- SrMgIrO6 (space group P312): MACE-MPA-0 (machine-learned potential) (remark: without LO-TO splitting) highest zone-center phonon 693 cm-1
- GaSiO3 (space group P-31m), (11-20) surface, 7.0 Å film: WC ionization potential 7.26 eV
- BaLa2ZnS5 (space group I4/mcm), Ce substituting for La, 1 in 8: HSE06 (remark: doubtful: it includes the strain energy of another functional's geometry) substitution energy -0.46 eV
- ScHfTe4 (space group P2/m, monoclinic), 2D sheet, 1 monolayer: rVV10 work function 5.63 eV
- BaAg2SnS3Se (space group P1, triclinic), mercury-for-silver substitution (site 2 of 2), 1 of 8 replaced: r²SCAN substitution energy 0.95 eV
- Ti6Ga2O (space group Fm-3m), (111) surface, 4.6 Å film: HSE06 (remark: doubtful: it includes the strain energy of another functional's geometry) surface energy 2.39 J/m2
- PtTe5 (space group P2/m): SevenNet-l3i5 (machine-learned potential) (remark: without LO-TO splitting) highest zone-center phonon 136 cm-1
- Mo2GaC MAX phase, cobalt-for-molybdenum substitution, 1 of 16 replaced: r2SCAN+rVV10 substitution energy 0.75 eV
- tetragonal CePdAl3, (100) surface plane, 4.3 Å thick film: r²SCAN mean distance to the nearest neighbour 2.627 Å, distance between the film's outermost nuclei 2.464 Å, shortest distance between two atoms 2.476 Å
- In2Ga6AsP3Sb4 (space group Fmm2, orthorhombic): LDA (remark: doubtful: it includes the strain energy of another functional's geometry) energy of mixing from InGa3P2Sb2 and InGa3As2Sb2 in the P-4m2 structure 0.630 meV/atom
- MgSnSi2O6, neutral Mg-on-Si antisite in a sheet, 30-atom cell: PBEsol (remark: doubtful) work function 4.50 eV
- In2B2PAs3 (space group P-4m2): PET-OMAD-S (machine-learned potential) volume 19.5 Å³/atom
- Pt2Se3Te (space group P2_1/m, monoclinic), 2D sheet, 3 layers thick: LDA density of states within about 0.2 eV of the Fermi level 0.282 states/eV per atom
- gallium(II) sulfide (space group C2/m, monoclinic), neutral vacancy on the gallium sublattice (site 1 of 3), 36 atoms per supercell: LDA computed widest gap near the Fermi level 0.847 eV, computed gap between filled and empty levels 0.000 eV [measured: undoped GaS (phase not stated): band gap = 2.5 eV (indirect, bulk)]
- B2 uranium antimonide, (110) surface plane, 15.6 Å thick film: LDA density of states within about 0.2 eV of the Fermi level 3.329 states/eV per atom, spin polarisation near the Fermi level 79.73 %, largest spin moment on one atom 2.398 μB
- scandium dioxide (space group C2/m, monoclinic), (010) surface plane, 10.1 Å thick film: PBEsol electron affinity 1.80 eV
- BaAu4As2, slab cut parallel to the (100) plane, thickness ≈ 12 Å, indices referred to the ordered cell: PBEsol work function 3.74 eV
- Ti5CuSb3 (space group P6_3/mcm, hexagonal), lead-for-antimony substitution, 1 of 12 replaced: r²SCAN lattice constant a 8.160 Å, lattice constant c 5.485 Å, mean distance from the doped site to its 9 nearest neighbours 2.904 Å, change in volume per atom 0.502 %
- Na2Li2SrP2 (space group R-3m, rhombohedral), (11-20) surface plane, 11.1 Å thick film: SCAN+rVV10 electron affinity 2.41 eV
- Sn5O6 (space group P2_1/c, monoclinic), fluorine-for-oxygen substitution (site 2 of 3), 1 of 24 replaced: LDA (remark: doubtful: the moment doesn't fit the electron count, so bands are partly filled on this k-mesh) net spin moment of the cell 0.556 μB, largest spin moment on one atom 0.228 μB
- HfTaGaC (space group P-3m1), (11-20) surface, 7.9 Å film: r2SCAN+SOC density of states within about 0.2 eV of the Fermi level 0.480 states/eV per atom
- In3Al5N7P (space group P3m1, trigonal): r²SCAN density of states within about 0.4 eV of the Fermi level 0.128 states/eV per atom
- FeAuSb4 (space group P21/c): r²SCAN lowest optical phonon at the zone centre (negative if imaginary) 55.42 cm⁻¹
- barium iridate (space group P6_3mc, hexagonal), (11-20) surface plane, 11.4 Å thick film: r2SCAN+D3(BJ) computed band gap 0.00 eV [measured: bulk BaIrO3 (9R, C2/m): optical gap = 0.15 eV (single crystal, approximate, gap opening below the 180 K magnetic transition)]